Simulation summary

Within r2SCAN+U, Ba₃Ti₂VO₈ (space group P3̄m1) is found to have an n-type DOS effective mass of 5.3 mₑ, an effective DOS Nc (T = 300 K) of 3.1e+20 cm⁻³, a splitting between the lowest CB and the next like-spin CB of 0.01 eV, a hole mass of 8.4 mₑ, a hole density-of-states effective mass of 11 mₑ and an effective density of states in the valence band at 300 K of 9.3e+20 cm⁻³.

Within r2SCAN+U+rVV10, CrI₂·2H₂O (space group C2/m) is found to have an n-type DOS effective mass of 1.9 mₑ, an effective DOS Nc (T = 300 K) of 6.7e+19 cm⁻³, a splitting between the lowest CB and the next like-spin CB of 3.24 eV, a separation between the spin-up and spin-down conduction band minima of 1.79 eV, a hole mass of 1.3 mₑ and a hole density-of-states effective mass of 4.1 mₑ.

TbY₃V₄O₁₆ (space group C222) was studied in r²SCAN, where its n-type DOS effective mass equals 1.2 mₑ, its effective DOS Nc (T = 300 K) equals 3.3e+19 cm⁻³, its CB1–CB2 separation equals 0.35 eV, its hole mass equals 4.2 mₑ, its hole density-of-states effective mass equals 6.1 mₑ and its effective density of states in the valence band at 300 K equals 3.8e+20 cm⁻³.

KNaPdH₄ (space group I4̄m2) was studied in r²SCAN, where its n-type DOS effective mass equals 0.66 mₑ, its effective DOS Nc (T = 300 K) equals 1.3e+19 cm⁻³, its CB1–CB2 separation equals 1.84 eV, its hole mass equals 4.3 mₑ, its hole density-of-states effective mass equals 8.2 mₑ and its effective density of states in the valence band at 300 K equals 5.9e+20 cm⁻³.

Within r2SCAN+rVV10, CdC₄O₄·2H₂O (space group P2₁/c) is found to have an n-type DOS effective mass of 0.85 mₑ, an effective DOS Nc (T = 300 K) of 2e+19 cm⁻³, a CB1–CB2 separation of 0.14 eV, a hole mass of 2.8 mₑ, a hole density-of-states effective mass of 5.6 mₑ and an effective density of states in the valence band at 300 K of 3.3e+20 cm⁻³.

Within r2SCAN+rVV10, CsRbIn₂Cl₄ (space group P2/m) is found to have an n-type DOS effective mass of 0.52 mₑ, an effective DOS Nc (T = 300 K) of 9.4e+18 cm⁻³, a CB1–CB2 separation of 0.65 eV, a hole mass of 2.6 mₑ, a hole density-of-states effective mass of 3.2 mₑ and an effective density of states in the valence band at 300 K of 1.5e+20 cm⁻³.

Within r²SCAN, YAlF₆ (space group Fm3̄m) is found to have an n-type DOS effective mass of 0.63 mₑ, an effective DOS Nc (T = 300 K) of 1.2e+19 cm⁻³, a CB1–CB2 separation of 0.81 eV, a hole mass of 4.4 mₑ, a hole density-of-states effective mass of 19 mₑ and an effective density of states in the valence band at 300 K of 2.1e+21 cm⁻³.

Within r²SCAN, Na₃Bi₂ScO₆ (space group C2/m) is found to have an n-type DOS effective mass of 1.5 mₑ, an effective DOS Nc (T = 300 K) of 4.7e+19 cm⁻³, a CB1–CB2 separation of 2.04 eV, a hole mass of 1.3 mₑ, a hole density-of-states effective mass of 3.3 mₑ and an effective density of states in the valence band at 300 K of 1.5e+20 cm⁻³.

Within r2SCAN+U, ZnMnP2O7 (space group P21/c) is found to have an n-type DOS effective mass of 0.48 mₑ, an effective DOS Nc (T = 300 K) of 8.5e+18 cm⁻³, a splitting between the lowest CB and the next like-spin CB of 1.22 eV, a hole mass of 8.6 mₑ, a hole density-of-states effective mass of 5.7 mₑ and an effective density of states in the valence band at 300 K of 3.4e+20 cm⁻³.

InAsS₃ (space group Pnma) was studied in r2SCAN+rVV10, where its n-type DOS effective mass equals 1.2 mₑ, its effective DOS Nc (T = 300 K) equals 3.2e+19 cm⁻³, its CB1–CB2 separation equals 0.05 eV, its hole mass equals 1.3 mₑ, its hole density-of-states effective mass equals 5.4 mₑ and its effective density of states in the valence band at 300 K equals 3.2e+20 cm⁻³.

Within r²SCAN, LiCe₂N₃ (space group Immm) is found to have an n-type DOS effective mass of 18 mₑ, an effective DOS Nc (T = 300 K) of 1.9e+21 cm⁻³, a CB1–CB2 separation of 0.02 eV, a hole mass of 1.0 mₑ, a hole density-of-states effective mass of 1.4 mₑ and an effective density of states in the valence band at 300 K of 4e+19 cm⁻³.

Within r2SCAN+rVV10, CsBe2NpCl8 (space group R-3) is found to have an n-type DOS effective mass of 22 mₑ, an effective DOS Nc (T = 300 K) of 2.6e+21 cm⁻³, a splitting between the lowest CB and the next like-spin CB of 0.12 eV, a separation between the spin-up and spin-down conduction band minima of 0.80 eV, a hole density-of-states effective mass of 19 mₑ and an effective density of states in the valence band at 300 K of 2.1e+21 cm⁻³.

Cs2RuO3 (space group P-62c) was studied in r2SCAN+rVV10, where its n-type DOS effective mass equals 44 mₑ, its effective DOS Nc (T = 300 K) equals 7.4e+21 cm⁻³, its splitting between the lowest CB and the next like-spin CB equals 0.00 eV, its hole density-of-states effective mass equals 48 mₑ, its effective density of states in the valence band at 300 K equals 8.4e+21 cm⁻³ and its energy separation to the next valence band of the same spin equals 0.00 eV.

Cs6HF5 (space group C2/m) was studied in r2SCAN+rVV10, where its n-type DOS effective mass equals 1.4 mₑ, its effective DOS Nc (T = 300 K) equals 4.2e+19 cm⁻³, its CB1–CB2 separation equals 0.38 eV, its hole mass equals 15 mₑ, its hole density-of-states effective mass equals 17 mₑ and its effective density of states in the valence band at 300 K equals 1.7e+21 cm⁻³.

K3LuSb2O6 (space group P-3m1) was studied in r²SCAN, where its n-type DOS effective mass equals 1.1 mₑ, its effective DOS Nc (T = 300 K) equals 3e+19 cm⁻³, its CB1–CB2 separation equals 1.16 eV, its hole mass equals 1.2 mₑ, its hole density-of-states effective mass equals 1.1 mₑ and its effective density of states in the valence band at 300 K equals 3e+19 cm⁻³.

K₂AgNpO₆ (space group I4/mmm) was studied in r²SCAN (remark: Its Ag is formally divalent, but has no moment here. Opposed spins weren't tried, and may lie lower and have a far wider gap, so this state and its values may be false), where its n-type DOS effective mass equals 5.0 mₑ, its effective DOS Nc (T = 300 K) equals 2.8e+20 cm⁻³, its CB1–CB2 separation equals 0.08 eV, its hole mass equals 1.9 mₑ, its hole density-of-states effective mass equals 4.8 mₑ and its effective density of states in the valence band at 300 K equals 2.6e+20 cm⁻³.